When Ta3NbCo8Ga4 in Pm-3m, no. 221 (non-spin-polarized) is calculated with MS-B86bl, the electronic DOS in a window of about ±0.4 eV centered on the Fermi energy is 1.065 states/eV per atom.
When Sc3SnO2 in P63/mmc is calculated with TM, the electronic DOS in a window of about ±0.4 eV centered on the Fermi energy is 0.473 states/eV per atom.
We ran PBEsol on FePd4Zn in P4/mmm, no. 123 (+1.2% [110]/[001] shear strain) (remark: not the ground state) and found that its electronic DOS in a window of about ±0.4 eV centered on the Fermi energy is 0.741 states/eV per atom, its largest local magnetic moment (spin contribution) is 3.076 μ_B, its elastic strain energy is 0.639 meV per atom and its shear stress component is 1.214 GPa.
We ran HSE06 on Mg2RhAu3Zn10 in Cm, no. 8 and found that its electronic DOS in a window of about ±0.4 eV centered on the Fermi energy is 0.272 states/eV per atom.
When Fr9Bi2Sb in Immm, no. 71 (-0.75% isotropic strain within the (010) plane) is calculated with PBEsol, the electronic DOS in a window of about ±0.4 eV centered on the Fermi energy is 0.568 states/eV per atom, the elastic strain energy is 0.113 meV per atom and the average of the two in-plane principal stresses (tension taken as positive) is -0.049 GPa.
We ran AM05 on CaGaPb in P63/mmc, no. 194 and found that its electronic DOS in a window of about ±0.4 eV centered on the Fermi energy is 0.166 states/eV per atom.
When Ni4Au3 in I4/mmm, no. 139 (non-spin-polarized) is calculated with LDA, the electronic DOS in a window of about ±0.4 eV centered on the Fermi energy is 1.615 states/eV per atom.
We ran r2SCAN on HfSnTe4 in P-3m1 and found that its electronic DOS in a window of about ±0.4 eV centered on the Fermi energy is 0.272 states/eV per atom.
We ran r2SCAN on Ti2W10Al3Cu in Fmm2, no. 42 and found that its electronic DOS in a window of about ±0.4 eV centered on the Fermi energy is 0.744 states/eV per atom.
When Hf4WS4Se6 in P3m1, no. 156 is calculated with vdW-DF-cx (remark: doubtful: the average over energy may be far from the value at the Fermi level itself, and can even change the other way), the electronic DOS in a window of about ±0.4 eV centered on the Fermi energy is 0.224 states/eV per atom.
We ran LDA on CdPbCu4O6 in Pmm2 and found that its electronic DOS in a window of about ±0.4 eV centered on the Fermi energy is 0.335 states/eV per atom.
When MnRuZnGa in F-43m, no. 216 (moments aligned ↑↑↓↓) is calculated with optB86b-vdW, the electronic DOS in a window of about ±0.4 eV centered on the Fermi energy is 0.757 states/eV per atom, the largest local magnetic moment (spin contribution) is 2.785 μ_B and the relative total energy (ferromagnetic start = 0) is 203.3 meV per Mn atom.
We ran HSE06 on SrCu4Sn2 in I4/mcm (+1.2% biaxial strain in the (001) plane) and found that its electronic DOS in a window of about ±0.4 eV centered on the Fermi energy is 0.247 states/eV per atom and its average of the two in-plane principal stresses (tension taken as positive) is 1.723 GPa.
We ran mBEEF on Ga2Al4N3As3 in Cm, no. 8 (uniaxial strain ∥ [010]: +2%) and found that its electronic DOS in a window of about ±0.4 eV centered on the Fermi energy is 0.062 states/eV per atom.
We ran r2SCAN on CaCePd2As2 in Pmma, no. 51 (under uniaxial strain of -2.4% in the [001] direction, other dimensions fixed) and found that its electronic DOS in a window of about ±0.4 eV centered on the Fermi energy is 0.526 states/eV per atom, its electron spin polarization in an energy window around E_F is 43.47 % and its largest local magnetic moment (spin contribution) is 0.727 μ_B.
We ran HSE06+D3(BJ) on C8H8O2Te2 in P-1 (at 3 GPa) and found that its electronic DOS in a window of about ±0.4 eV centered on the Fermi energy is 0.064 states/eV per atom.